DFT results

r2SCAN ΔSCF gives a substitutional Sc impurity at the Al site neighboring a substitutional Si impurity at the Al site (ScAl–SiAl) in AlN (charge -1, atom: Sc with 4 N at 2.05 to 2.16 Å and 1 Si at 2.59 Å, part of the defect) (remark: such values missed their lab check, which had only other elements) a core-level Sc 2p binding-energy shift (relative to Sc on Al's site at charge 0) of -1.69 eV, an initial-state part of the Sc 2p shift (relative to Sc on Al's site at charge 0) of -1.25 eV and a final-state (screening) part of the Sc 2p shift (relative to Sc on Al's site at charge 0) of -0.44 eV.